Calculated properties

Sr$_2$Ag$_2$Hg$_2$Nb$_3$O$_{10}$ (space group Cmmm), (010) surface plane by r²SCAN+rVV10 → work function φ 4.15 eV
Ti$_5$O$_9$ (space group C2/m) by GGA-PBEsol → mass per unit volume 4.20 g cm⁻³, formation energy with respect to competing phases 24 meV atom⁻¹, total DOS at the Fermi energy 0.28 per eV per atom [experiment: Ti5O9 (triclinic, P-1): density 4.31 g/cm³ (X-ray density)]
Hg$_3$Te$_2$I$_2$ (space group I2$_1$3), (110) surface plane by r²SCAN+rVV10 (remark: may be polar) → specific surface energy 0.37 J m⁻²
La2Gd2Cu2MnO10 (space group P21/c) by HSE06, on the structure from r²SCAN+U, of the electrons alone, at long wavelengths → refractive index 2.319, birefringence 0.175